First-principles data

Compound & System & Functional & Remark & E − E(AbbA BaaB) [meV per unit cell] \\
\hline
antiparallel bilayer of GaSe-type AlS in AbbA AccA stacking & sites lettered from the bottom, anions in capitals & HSE06-D3(BJ) on r²SCAN+rVV10 geometries & not checked against measurements; sensitive to the layer spacing, which this method didn't relax & 77.52 \\